[r²SCAN+rVV10//rev-vdW-DF2] cyclo[CH2CH2CH2CH2CHCH]* → cyclo[CH2CH2CH2CHCHCH]* + H* step on tetragonal MoSi2(110) (Mo/Si termination) (remark: not checked against measurements): reaction energy (each species adsorbed separately) = 0.49 eV
[HSE06-D3(BJ)//r²SCAN+rVV10] (-111) surface of monoclinic ZrO2, hydroxylated with 2.3 terminal and 2.3 bridging OH plus 2.3 H2O per nm², reaction O-H* + TiCl4 → O-TiCl3* + HCl (first ligand exchange), cell area 1.33 nm² (remark: not checked against measurements; other bonds change too): reaction energy (from the separated reactants to the separated products) = -1.60 eV, reaction energy (from the separated reactants to the adsorbed products, before desorption) = -2.11 eV, desorption energy of the gaseous product = 0.51 eV
[rev-vdW-DF2] elementary step CH3OH* → CH3* + OH* over Ir(111) in the presence of 2.9 preadsorbed CH2CHCH2 species per nm², supercell area of 1.03 nm² (remark: not checked against measurements): reaction energy (each species adsorbed separately) = -0.17 eV
[r²SCAN+rVV10] bare Ru(0001), reaction AlHMe2 → AlMe2* + H* (dissociative adsorption), 1.01 nm² cell (remark: not checked against measurements; other bonds change too): reaction energy (from the separated reactants to the product) = -3.68 eV